DFT results

| Compound | System | Method | Remark | Binding energy (positive if bound) relative to a free N atom (charge +2 before and after) [eV] |
|---|---|---|---|---|
| O vacancy with added N near the amorphous HfO₂/amorphous SiO₂ interface | 5.5 Å into the amorphous HfO2 from interface 1 | HSE06 | one site in one model; a lower structure may be missing; includes a wider rearrangement of the stack; not checked against measurements | 2.07 |